alpha-quartz SiO2 in P3221, C on Si's site next to Mg on Si's site, charge -1, spin 1/2, about C1 symmetry, nucleus: Si with 4 O at 1.56 to 1.65 Å, 4.66 Å from the atom with the most spin; hybrid DFT (HSE06) (remark: the isotropic part lacks core polarization); principal ²⁹Si hyperfine value (smallest in size): -0.85 MHz; principal ²⁹Si hyperfine value (middle in size): -0.98 MHz; principal ²⁹Si hyperfine value (largest in size): -1.65 MHz
ZnO in P63mc, B4 structure, fully relaxed (pure) shear in the (10-10)[-12-10] system; DFT (r2SCAN); true shear stress (at 21% shear strain): 6.69 GPa; true shear stress (at 24.5% shear strain): 6.84 GPa; true shear stress (at 26.2% shear strain): 6.78 GPa; true shear stress (at 28% shear strain): 6.58 GPa
the gas-phase reaction CCl → C + Cl; ωB97M(2)//PBE0-D3(BJ); bond dissociation enthalpy at 298 K: 396.7 kJ/mol
vacuum-separated Hf0.5Zr0.5O2 (-111) slab containing 5 cation layers and constructed from the monoclinic structure (space group P21/c), alternate-plane Hf/Zr ordering, with in-plane lattice relaxation, areas of the bulk-truncated slab, bare surfaces; r2SCAN+rVV10 (remark: this method missed its lab check); change from the bulk in the spacing between cation layers 1 and 2 (counted from the surface, mean of both faces): 1.1 %; change from the bulk in the spacing between cation layers 2 and 3 (counted from the surface, mean of both faces): 0.8 %
bare α-Al2O3(0001), band of the antisymmetric deformation of CH3 bonded to Si (mixed with the antisymmetric deformation of CH3 bonded to N; 6 modes per cell) at the reacting site after the step SiMe3(NMe2) → SiMe3* + NMe2*, 1.4 nm² cell; DFT (PBEsol) (remark: not checked against measurements; the product may have lower forms); infrared intensity (per cell, field normal to the surface): 13 km/mol
one Kr atom on free-standing graphene with a six-atom hole (one ring), in its physisorption well; rev-vdW-DF2 on r2SCAN+rVV10 geometries; size of the largest atomic moment that opposes the main one (in its PAW sphere): 0.52 μB; size of the largest atomic moment (in its PAW sphere): 0.52 μB
2H-AlN, Si interstitial, q = +2; hybrid DFT (HSE06); distance from Si to N (the 3 nearest N): 1.79 Å; distance from Si to Al (the 3 nearest Al): 2.38 Å; distance from Si to Al (the 4th to 6th nearest Al): 2.41 Å
the gas-phase dissociative ionization e⁻ + AlF3(PMe3) → AlF2(PMe3) + F⁺ + 2 e⁻; ωB97M-V//ωB97X-D3(BJ) (remark: not checked against measurements); thermochemical threshold energy at 0 K: 24.57 eV
fcc Ir Σ9 (221)[1-10] symmetrical tilt grain boundary containing Mn, solute coverage of 1.13 nm⁻²; DFT (PBEsol) (remark: the same calculation in r2SCAN missed its lab check); segregation energy from its most stable site in bulk Ir (negative if bound) (most stable site): -0.07 eV
Ag_Al substitution at the Σ3 (112)[1-10] STGB in CsCl-type RuAl, solute coverage of 4.59 nm⁻²; DFT (r2SCAN) (remark: a lower, rearranged form isn't counted; the solute changed the boundary's structure); shortest Ag-Ru distance: 2.60 Å; shortest Ag-Al distance: 2.60 Å; Bader charge of the Ag solute: -0.54 e; expansion normal to the boundary, relative to the clean one: 0.05 Å
C2H5* dissociation into CH3* + CH2* on ScSi(010) with a mixed Sc/Si termination (c < a < b); RPBE//rev-vdW-DF2; activation barrier from the adsorbed reactant: 2.09 eV
the reaction SiCl2SiCl3* → SiCl3* + SiCl2* on Co/Si-terminated CoSi2(110); RPBE//rev-vdW-DF2 (remark: not checked against measurements); reaction energy (each species adsorbed separately): -0.37 eV